With transition-state theory on HSE06-D3(BJ)//r²SCAN+rVV10, we obtain for the reaction O-GaEt2* + H2O → O-GaEt(OH)* + C2H6 (co-reactant's ligand exchange; following O-H* + GaEt3 → O-GaEt2* + C2H6; the grafted Ga is bonded to one O and one OH of the surface) on hydroxylated bixbyite In<sub>2</sub>O<sub>3</sub>(111) surface with a bridging OH density of 3.4 nm⁻² (surface cell area 1.78 nm²) (remark: r2SCAN+rVV10 missed its lab check on barriers; a higher saddle may lie on the way; the barrier may be largely the molecule's release from another site) a log10 of the rate constant in s⁻¹ from the adsorbed state at 400 °C of 3.8. Calculations on TiAl (P4/mmm) (L1₀ structure, shear on the (001) plane in the [110] direction, all other stress components relaxed) with r2SCAN meta-GGA (remark: run without spin, though a magnetic state lies lower at the highest stress) yield a lowest Christoffel eigenvalue ρv² over all propagation directions at 14% shear strain of 16.8 GPa and a lowest Christoffel eigenvalue ρv² over all propagation directions at 17.5% shear strain of 6.2 GPa. Calculations on a Ga atom (bonded to 5 O; 3.52 Å from the defect) at an O vacancy with one H 2.9 Å away (charge -1; as H on metal; the missing O was bonded to 3 Ga; the metals nearest to the vacant site are Ga at 1.6 Å, Ga at 1.6 Å, Ga at 2.1 Å, Ga at 3.4 Å and Ga at 3.4 Å) in amorphous Ga-Zn oxide (Ga:Zn = 5:1) with HSE06 on r²SCAN geometries (remark: such values missed their lab check; a learned potential made the glass; metals trap two of the electrons) yield a C_Q(⁷¹Ga) of -8.7 MHz. With G0W0 from r²SCAN + r²SCAN relaxation energies, we obtain for ruthenium on the silicon site (Ru<sub>Si</sub>) in zircon (ZrSiO<sub>4</sub>) (remark: less sure for a partly filled d or f shell; an unsure finite-size correction; the carriers may be the host's own; a charge may not be stable; the host's gap may be too narrow; not converged with the cell's size; not checked against measurements) an ε(−3/−4) − E<sub>v</sub> of 6.54 eV. Calculations on interstitial Ta at the Frank partial of vacancy type in Si (Fd-3m) (Burgers vector 1/3⟨111⟩, line along ⟨110⟩, fault plane (111), core structure: 5/7 ring, with every atom fourfold, one defect per 15.4 Å of line) with r2SCAN meta-GGA yield a d<sub>NN</sub>(Ta) at the dislocation core, q = 0 of 2.44 Å, a Löwdin charge on Ta at the dislocation core in charge state 0 of 0.16 e, a Hirshfeld magnetic moment of Ta at the dislocation core in charge state 0 of 0.26 μ_B, a distance of the lowest-energy site from the dislocation core centre, charge state 0 of 1.7 Å and an excess Voronoi volume of its most stable site in the clean dislocation core, for charge state 0 of 2.8 %. With HSE06 on r²SCAN geometries, we obtain for an O atom (of a hydroxyl; neighbours Zn at 1.96 Å (which has 4 O), Ga at 2.15 Å (5 O), In at 2.31 Å (5 O); H at 0.991 Å; 0.99 Å from the defect) at interstitial H (charge -1; as a hydroxyl; nearest metals Ga at 2.4 Å, In at 2.5 Å, Ga at 2.5 Å, Zn at 2.6 Å and Zn at 2.6 Å) in amorphous In-Ga-Zn-O (In:Ga:Zn = 5:1:6) (remark: such values missed their lab check; a learned potential made the glass; it may ionize in a larger cell; metals trap two of the electrons, and in HSE06 such forms are almost never as stable as charge +1; includes a lasting rearrangement of the glass) a NQCC C_Q for ¹⁷O of -5.12 MHz and an electric field gradient asymmetry parameter of 0.62. With rev-vdW-DF2//r²SCAN+rVV10, we obtain for the ligand transfer F* + BF2Cl → Cl* + BF3, which hands Cl to a top Li atom (originally bonded to 5 F) on LiF(100) (1.18 nm² cell) (remark: not checked against measurements; the product has a lower form) an energy of reaction between the separated reactants and the separated products of 1.24 eV and a reaction energy of the product desorption step of 0.73 eV. Calculations on the band of the symmetric C-H stretch of CH3 bonded to N (6 modes per cell) at the reacting site after the step S-H* + Hf(NMe2)4 → S-Hf(NMe2)3* + HNMe2 on Ge(100)-(2×1), with one SH and one H on each dimer, and every SH on the same side of the row (1.3 nm² cell) with rev-vdW-DF2 (remark: the product may have lower forms) yield a mean bond length ⟨r⟩ of the stretching bonds of 1.109 Å. With r²SCAN+rVV10, we obtain for the tetragonal (P42/nmc) phase of HfO<sub>2</sub> with cation-site Al on 3.12% of cation sites and anion-site H on 1.56% of anion sites (zero pressure, one Hf<sub>31</sub>AlO<sub>63</sub>H SQS) (remark: the tetragonal cell is distorted, and is tetragonal only on average) a mean atomic charge of Al from Bader analysis of 2.59 e, a mean atomic charge of Hf from Bader analysis of 2.73 e, a mean atomic charge of O from Bader analysis of -1.38 e and a mean atomic charge of H from Bader analysis of -0.63 e. Calculations on gaseous Ti(NHtBu)(OMe)3⁺ (doublet, cation of: (tert-butylamido)trimethoxotitanium) with ωB97X-D3(BJ) yield a r(Ti-N) of 2.106 Å, a center–ligand internuclear distance R(Ti–O) of 1.750 Å, a smallest angle between Ti–N and Ti–O bonds at the same Ti atom of 103 degrees, a largest N–Ti–O bond angle of 107 degrees, a minimum O-Ti-O angle of 113 degrees and a largest ∠O–Ti–O of 114 degrees. With r2SCAN meta-GGA, we obtain for polar o-HfO<sub>2</sub> with 6.25% of the cations replaced by Gd and 1.56% of the O sites left vacant as compensation ((111) film, 0% biaxial strain, Hf<sub>30</sub>Gd<sub>2</sub>O<sub>63</sub> SQS cell, homogeneous polarization switching with polar and spacer layers interchanged) (remark: the same calculation in r2SCAN+rVV10 missed its lab check; real films switch at far lower fields) an intrinsic E<sub>c</sub> from the steepest slope of the path (forward) of 14.3 MV/cm and an intrinsic E<sub>c</sub> from the steepest slope of the path (backward) of 10.5 MV/cm. With HSE06-D3(BJ)//r²SCAN+rVV10, we obtain for the reaction Si2Cl6 → SiCl3* + SiCl3* (dissociative adsorption; SiCl3 = trichlorosilyl) on bare MgO(100) (1.41 nm² cell) (remark: not checked against measurements) a reaction energy ΔE, separated reactants → product of -2.08 eV. With BEEF-vdW on rev-vdW-DF2 geometries, we obtain for an ordered monolayer of the carboxylic acid C9H18O2 (R-COOH → RCOO* + ½ H2, R = octyl) on bare (110)-oriented copper surface (1-molecule cell, 3.72 molecules/nm²) (remark: not checked against measurements) a work function of the surface without the monolayer of 4.66 eV. With HSE06 hybrid DFT, we obtain for the Sb-on-Si substitutional center near the interface of SiO<sub>2</sub> with the polar basal planes of 4H-SiC (4H-SiC(000-1)/SiO<sub>2</sub>, C face, interface 2, 1.3 Å inside the SiC, site coordination 4 C) (remark: one site in one model; shallow levels aren't counted; includes a wider rearrangement of the stack) a favored charge state with the Fermi energy at the 4H-SiC VBM of 1 e and a q(E<sub>F</sub> = E<sub>C</sub>), 4H-SiC of -1 e. With r²SCAN + T-matrix and Boltzmann transport, we obtain for Zr on B's site in BN (F-43m) (neutral, 1 unpaired electron, 1e20 defects/cm³) (remark: this method missed its lab check; leaves out scattering by the defect's spin or reorientation; the force constants are rough) a mode-averaged phonon scattering rate at 3 THz due solely to defect-induced mass disorder of 1.3 ns⁻¹, a mode-averaged phonon scattering rate at 4 THz due solely to defect-induced mass disorder of 5.6 ns⁻¹, a mode-averaged phonon scattering rate at 6 THz due solely to defect-induced mass disorder of 110 ns⁻¹, a mode-averaged phonon scattering rate at 8 THz due solely to defect-induced mass disorder of 580 ns⁻¹, a mode-averaged phonon scattering rate at 12 THz due solely to defect-induced mass disorder of 81 ns⁻¹ and a mode-averaged phonon scattering rate at 16 THz due solely to defect-induced mass disorder of 60 ns⁻¹. With HSE06 hybrid DFT, we obtain for an H interstitial near where Al<sub>2</sub>O<sub>3</sub> meets the (0001) face of Al<sub>0.25</sub>Ga<sub>0.75</sub>N (4.8 Å inside the amorphous Al<sub>2</sub>O<sub>3</sub> from interface 1, where it meets the Ga face (0001) of Al<sub>0.25</sub>Ga<sub>0.75</sub>N, charge +1 geometry bonded to 1 O, charge -1 geometry bonded to 1 Al) (remark: one site in one model; this method missed its lab check) a thermodynamic charge transition level ε(+1/-1) referenced to the Al<sub>0.25</sub>Ga<sub>0.75</sub>N valence band maximum of 3.27 eV, an E<sub>c</sub> − E(+1/-1), Al<sub>0.25</sub>Ga<sub>0.75</sub>N of 0.45 eV, a (+1/-1) charge transition level above the a-Al<sub>2</sub>O<sub>3</sub> VBM of 3.88 eV and a thermodynamic transition level (+1/-1), energy below the conduction band minimum of amorphous Al<sub>2</sub>O<sub>3</sub> of 1.56 eV.